Calculations on strontium digallide (space group P6/mmm, #191) (keeping the LaGa2 lattice) with PBEsol yield an ab-plane ρ × λ of 17.39 10⁻¹⁶ Ω m² and a ρ × λ parallel to the c axis of 17.44 10⁻¹⁶ Ω m². With PBEsol, we obtain for LaPd2Ga (space group R-3m, #166) (keeping the LaPd2Sn lattice) an ab-plane ρ × λ of 9.975 10⁻¹⁶ Ω m² and a ρ × λ parallel to the c axis of 25.76 10⁻¹⁶ Ω m². With PBEsol, we obtain for Hf4RhCu (space group P4/mmm) an ab-plane ρ × λ of 12.74 10⁻¹⁶ Ω m², a ρ × λ parallel to the c axis of 27.95 10⁻¹⁶ Ω m², a Poisson's ratio (Voigt–Reuss–Hill average) of 0.312, a longitudinal wave speed c_L in a polycrystal of 4.109 km s⁻¹, a polycrystalline shear wave velocity of 2.149 km s⁻¹ and a θ_D from elastic constants of 272.1 K. Calculations on WCuAl4 (space group I4/mmm) with PBEsol yield an ab-plane ρ × λ of 28.54 10⁻¹⁶ Ω m², a ρ × λ parallel to the c axis of 18.24 10⁻¹⁶ Ω m², a Poisson's ratio (Voigt–Reuss–Hill average) of 0.239, a longitudinal wave speed c_L in a polycrystal of 6.164 km s⁻¹, a polycrystalline shear wave velocity of 3.611 km s⁻¹ and a θ_D from elastic constants of 459.4 K. With r2SCAN, we obtain for HfNbC2 (space group P-6m2, #187) an ab-plane ρ × λ of 25.66 10⁻¹⁶ Ω m² and a ρ × λ parallel to the c axis of 8.700 10⁻¹⁶ Ω m². Calculations on TaZn3 (space group P-6m2, #187) (keeping the TaAu3 lattice) with r2SCAN yield an ab-plane ρ × λ of 10.02 10⁻¹⁶ Ω m² and a ρ × λ parallel to the c axis of 25.31 10⁻¹⁶ Ω m². Calculations on TiPtCu2 (space group I4/mmm, #139) with r2SCAN yield an ab-plane ρ × λ of 7.841 10⁻¹⁶ Ω m² and a ρ × λ parallel to the c axis of 26.87 10⁻¹⁶ Ω m². Calculations on Hf2TiNbGe2 (space group P-4m2) with PBEsol yield an ab-plane ρ × λ of 13.86 10⁻¹⁶ Ω m², a ρ × λ parallel to the c axis of 19.24 10⁻¹⁶ Ω m² and a Poisson's ratio (Voigt–Reuss–Hill average) of 0.301. Calculations on BaCaAu2 (space group P4/mmm, #123) with PBEsol yield an ab-plane ρ × λ of 13.58 10⁻¹⁶ Ω m², a ρ × λ parallel to the c axis of 14.40 10⁻¹⁶ Ω m², a Poisson's ratio (Voigt–Reuss–Hill average) of 0.324, a longitudinal wave speed c_L in a polycrystal of 2.796 km s⁻¹, a polycrystalline shear wave velocity of 1.428 km s⁻¹ and a θ_D from elastic constants of 160.2 K. Calculations on CaCuNiP2 (space group I-4m2, #119) with PBEsol yield an ab-plane ρ × λ of 17.62 10⁻¹⁶ Ω m², a ρ × λ parallel to the c axis of 15.65 10⁻¹⁶ Ω m², a Poisson's ratio (Voigt–Reuss–Hill average) of 0.243, a longitudinal wave speed c_L in a polycrystal of 6.503 km s⁻¹, a polycrystalline shear wave velocity of 3.788 km s⁻¹ and a θ_D from elastic constants of 515.3 K. Calculations on NaZrS2 (space group R-3m, #166) with r2SCAN yield an ab-plane ρ × λ of 12.60 10⁻¹⁶ Ω m² and a ρ × λ parallel to the c axis of 165.2 10⁻¹⁶ Ω m². Calculations on Ti2ZnSn (space group I-4m2, #119) with r2SCAN yield an ab-plane ρ × λ of 29.84 10⁻¹⁶ Ω m² and a ρ × λ parallel to the c axis of 20.05 10⁻¹⁶ Ω m². With PBEsol, we obtain for BaCa2LaNi (space group P4/mmm, #123) an ab-plane ρ × λ of 32.47 10⁻¹⁶ Ω m², a ρ × λ parallel to the c axis of 21.70 10⁻¹⁶ Ω m², a Poisson's ratio (Voigt–Reuss–Hill average) of 0.258, a longitudinal wave speed c_L in a polycrystal of 3.506 km s⁻¹, a polycrystalline shear wave velocity of 2.002 km s⁻¹ and a θ_D from elastic constants of 201.8 K. With PBEsol, we obtain for NiAs-type titanium monosulfide an ab-plane ρ × λ of 14.95 10⁻¹⁶ Ω m² and a ρ × λ parallel to the c axis of 14.52 10⁻¹⁶ Ω m². With PBEsol, we obtain for Ru5Pt (space group P-62m, #189) an ab-plane ρ × λ of 13.27 10⁻¹⁶ Ω m², a ρ × λ parallel to the c axis of 5.594 10⁻¹⁶ Ω m², a Poisson's ratio (Voigt–Reuss–Hill average) of 0.272, a longitudinal wave speed c_L in a polycrystal of 6.389 km s⁻¹, a polycrystalline shear wave velocity of 3.574 km s⁻¹ and a θ_D from elastic constants of 496.6 K. Calculations on Au2SnSb (space group R-3m) with r2SCAN yield an ab-plane ρ × λ of 8.138 10⁻¹⁶ Ω m² and a ρ × λ parallel to the c axis of 10.20 10⁻¹⁶ Ω m².